Simulation summary

r2SCAN molecular dynamics gives one impact of a neutral 50 eV Ar atom on α-quartz SiO2(0001) with 9.7 geminal silanols per nm², after adding 5.6 HF per nm² (incident along the normal, aimed at a point 0.1 Å from the highest Si atom, on a line that passes 0.63 Å from O 3.1 Å above the top and 0.63 Å from H 2.6 Å above the top, slab at 0 K) (remark: the total energy wasn't well conserved; one trajectory, not a mean) a maximum Si recoil energy in the slab of 2.91 eV, a maximum O recoil energy in the slab of 21.19 eV, a maximum H recoil energy in the slab of 3.04 eV and a maximum F recoil energy in the slab of 7.33 eV.